DFT-PBEsol run on In₂Cs₂As₂S, slab model of the (110) surface, ≈12-Å-thick layer with the outermost Cs substituted by Rb, indices in the ordered crystal's lattice basis finished: average nearest-neighbor distance ⟨dNN⟩ = 2.777 angstrom, vertical distance between the top and bottom atoms = 11.48 angstrom, first-neighbor distance from a substitutional site to the film's host atoms = 3.221 angstrom
DFT-r2SCAN run on Ca6Pt5Au in Immm, (001) surface, 7.3 Å film finished: average nearest-neighbor distance ⟨dNN⟩ = 2.947 angstrom, film thickness t from the outermost nuclear positions = 5.105 angstrom, minimum nearest-neighbour distance = 2.875 angstrom
r2SCAN+D3(BJ) run on AgS2 in Fmmm, sheet, 3 layers finished: average nearest-neighbor distance ⟨dNN⟩ = 2.201 angstrom, vertical distance between the top and bottom atoms = 16.28 angstrom, average spacing between neighboring layers = 6.419 angstrom
DFT-r2SCAN run on tetragonal Y₂CuGa intermetallic in P4/mmm, No. 123, (110)-oriented surface, 9.7 Å thick finished: average nearest-neighbor distance ⟨dNN⟩ = 2.874 angstrom, film thickness t from the outermost nuclear positions = 7.473 angstrom, minimum nearest-neighbour distance = 2.778 angstrom
DFT-r2SCAN run on hexagonal Co₃Ni₃Cu intermetallic in P6₃/m, No. 176, (101̄0)-oriented surface, 11.3 Å thick finished: average nearest-neighbor distance ⟨dNN⟩ = 2.404 angstrom, film thickness t from the outermost nuclear positions = 10.47 angstrom, minimum nearest-neighbour distance = 2.332 angstrom
DFT-r2SCAN run on monoclinic titanium niobium nitride Ti₂Nb₃N₅ in C2/m, No. 12, (010)-oriented surface, 4.3 Å thick finished: average nearest-neighbor distance ⟨dNN⟩ = 2.082 angstrom, film thickness t from the outermost nuclear positions = 2.490 angstrom, minimum nearest-neighbour distance = 2.048 angstrom
DFT-r2SCAN run on Ti2NbSb in P4/mmm, (110) surface, 12.2 Å film finished: average nearest-neighbor distance ⟨dNN⟩ = 2.784 angstrom, film thickness t from the outermost nuclear positions = 10.58 angstrom, minimum nearest-neighbour distance = 2.716 angstrom
DFT-HSE06 run on orthorhombic ZnSiO₃ in Pnc2, No. 30, (010)-oriented surface, 10.8 Å thick finished: average nearest-neighbor distance ⟨dNN⟩ = 1.753 angstrom, film thickness t from the outermost nuclear positions = 10.60 angstrom, minimum nearest-neighbour distance = 1.597 angstrom